Computed values

We ran r2SCANh on ordered GeS0.5Se1.5 (Cm) (biaxial ε∥ = -1.2%, (001) plane) and found that its theoretical smallest direct gap is 2.104 eV.

We ran HSE06 on Al4 Ga1 In1 N6 (P3m1) and found that its theoretical smallest direct gap is 2.539 eV.

We ran PBEsol on Be1 S2 Zn1 (Pmc2_1) and found that its theoretical smallest direct gap is 3.241 eV.

We ran HSE06 on Ca1 F6 Na1 Sc1 (P3) and found that its theoretical smallest direct gap is 8.864 eV.

We ran HSE06 on HgInSe (P-6m2) and found that its theoretical smallest direct gap is 1.172 eV.

We ran HSE12s+SOC on Ba3SnS4 (Pmm2) (at 8 GPa) and found that its theoretical smallest direct gap is 1.663 eV.

We ran TPSS on Ag1 As1 Ba2 (R3m) (in the Ba2AgP lattice) and found that its theoretical smallest direct gap is 0.825 eV.

We ran HSE06 on AgIn2PSe2 (I-4m2) (-1% biaxial strain in the (001) plane) and found that its theoretical smallest direct gap is 0.881 eV, its energy relative to the unstrained cell is 1.106 meV/atom and its mean in-plane stress, positive in tension is -0.650 GPa.

We ran LDA on Fe1 Nb2 O9 Pb3 (P-3m1) and found that its theoretical smallest direct gap is 0.553 eV.

We ran HISS on Br3 H2 I1 Sc2 (P3m1) and found that its theoretical smallest direct gap is 3.430 eV.

We ran DD-RSH-CAM on Cd1 Na1 O4 P1 (I-4) (biaxial ε∥ = +1.5%, (100) plane) and found that its theoretical smallest direct gap is 8.320 eV.

When scheelite-type SrMoO4 (I4_1/a) is calculated with DD-r2SCANH, the theoretical smallest direct gap is 6.656 eV.